Computed values

According to binary-encounter-Bethe (BEB) theory on Hartree-Fock orbitals with an ωB97M-V threshold, gaseous PbMe (name: methyllead) (remark: not checked against measurements; too low, as an outer core shell is left out) has a k_ion (Maxwellian electrons, kBT = 2 eV) of 1.4e-15 m³/s, a k_ion (Maxwellian electrons, kBT = 3 eV) of 6.3e-15 m³/s, a k_ion (Maxwellian electrons, kBT = 5 eV) of 2.5e-14 m³/s and a k_ion (Maxwellian electrons, kBT = 10 eV) of 8.6e-14 m³/s.

According to binary-encounter-Bethe (BEB) theory on Hartree-Fock orbitals with an ωB97M-V threshold, gaseous GaMe(SMe) (name: (methanethiolato)(methyl)gallium) (remark: not checked against measurements) has a k_ion (Maxwellian electrons, kBT = 2 eV) of 7.8e-16 m³/s, a k_ion (Maxwellian electrons, kBT = 3 eV) of 4.6e-15 m³/s, a k_ion (Maxwellian electrons, kBT = 5 eV) of 2.4e-14 m³/s and a k_ion (Maxwellian electrons, kBT = 10 eV) of 1e-13 m³/s.

At the binary-encounter-Bethe (BEB) theory on Hartree-Fock orbitals with an ωB97M-V threshold level, gaseous GaCl2(SMe) (name: dichloro(methanethiolato)gallium) (remark: not checked against measurements) shows a k_ion (Maxwellian electrons, kBT = 2 eV) of 3.1e-16 m³/s, a k_ion (Maxwellian electrons, kBT = 3 eV) of 2.8e-15 m³/s, a k_ion (Maxwellian electrons, kBT = 5 eV) of 1.9e-14 m³/s and a k_ion (Maxwellian electrons, kBT = 10 eV) of 1e-13 m³/s.

According to binary-encounter-Bethe (BEB) theory on Hartree-Fock orbitals with an ωB97M-V threshold, gaseous SiCpMe3 (name: (cyclopentadienyl)trimethylsilane) (remark: not checked against measurements) has a k_ion (Maxwellian electrons, kBT = 2 eV) of 7.2e-16 m³/s, a k_ion (Maxwellian electrons, kBT = 3 eV) of 5e-15 m³/s, a k_ion (Maxwellian electrons, kBT = 5 eV) of 3.1e-14 m³/s and a k_ion (Maxwellian electrons, kBT = 10 eV) of 1.6e-13 m³/s.

According to binary-encounter-Bethe (BEB) theory on Hartree-Fock orbitals with an ωB97M-V threshold, gaseous FeCpMe(CO) (name: carbonyl(cyclopentadienyl)(methyl)iron) (remark: not checked against measurements; Hartree-Fock's electronic state may differ from DFT's) has a k_ion (Maxwellian electrons, kBT = 2 eV) of 7.1e-16 m³/s, a k_ion (Maxwellian electrons, kBT = 3 eV) of 4.5e-15 m³/s, a k_ion (Maxwellian electrons, kBT = 5 eV) of 2.5e-14 m³/s and a k_ion (Maxwellian electrons, kBT = 10 eV) of 1.2e-13 m³/s.

At the binary-encounter-Bethe (BEB) theory on Hartree-Fock orbitals with an ωB97M-V threshold level, gaseous FeH (name: iron monohydride) (remark: not checked against measurements; Hartree-Fock's electronic state may differ from DFT's) shows a k_ion (Maxwellian electrons, kBT = 2 eV) of 5.5e-16 m³/s, a k_ion (Maxwellian electrons, kBT = 3 eV) of 2.8e-15 m³/s, a k_ion (Maxwellian electrons, kBT = 5 eV) of 1.2e-14 m³/s and a k_ion (Maxwellian electrons, kBT = 10 eV) of 4.4e-14 m³/s.

At the binary-encounter-Bethe (BEB) theory on Hartree-Fock orbitals with an ωB97M-V threshold level, gaseous Si(NMe2)3(OEt) (name: tris(dimethylamino)(ethoxy)silane) (remark: not checked against measurements) shows a k_ion (Maxwellian electrons, kBT = 2 eV) of 8e-16 m³/s, a k_ion (Maxwellian electrons, kBT = 3 eV) of 5.8e-15 m³/s, a k_ion (Maxwellian electrons, kBT = 5 eV) of 3.7e-14 m³/s and a k_ion (Maxwellian electrons, kBT = 10 eV) of 2e-13 m³/s.

At the binary-encounter-Bethe (BEB) theory on Hartree-Fock orbitals with an ωB97M-V threshold level, gaseous Cu(NMe2) (name: (dimethylamido)copper) (remark: not checked against measurements; Hartree-Fock's electronic state may differ from DFT's) shows a k_ion (Maxwellian electrons, kBT = 2 eV) of 7.9e-16 m³/s, a k_ion (Maxwellian electrons, kBT = 3 eV) of 4e-15 m³/s, a k_ion (Maxwellian electrons, kBT = 5 eV) of 1.8e-14 m³/s and a k_ion (Maxwellian electrons, kBT = 10 eV) of 8e-14 m³/s.